{"formula": "reaction Co(acac)3(g) + 15/2 H2(g) → Co(s) + 6 CO(g) + 9 CH4(g)", "case": "acac: acetylacetonate", "xc": "ωB97M(2) with measured sublimation enthalpies", "remark": "the same calculation in ωB97M-V missed its lab check", "ΔHr at 298 K [eV]": -1.44}
{"formula": "the reaction RuCp2(g) + 20 N2O(g) → Ru(s) + 10 CO2(g) + 5 H2(g) + 20 N2(g)", "xc": "CCSD(T) with measured sublimation enthalpies", "ΔHr at 298 K [eV]": -60.76}
{"formula": "reaction RhCp(CO)2(g) + 5 NH3(g) → Rh(s) + 5 HCN(g) + 2 CO(g) + 15/2 H2(g)", "xc": "ωB97M-V with measured sublimation enthalpies", "remark": "this method missed its lab check", "ΔHr at 298 K [eV]": 8.77}
{"formula": "reaction Mo(CH2CHCH2)Cp(CO)2(g) + 8 NH3(g) → Mo(s) + 8 HCN(g) + 2 CO(g) + 13 H2(g)", "xc": "ωB97M(2) with measured sublimation enthalpies", "remark": "the same calculation in ωB97M-V missed its lab check", "ΔHr at 298 K [eV]": 14.61}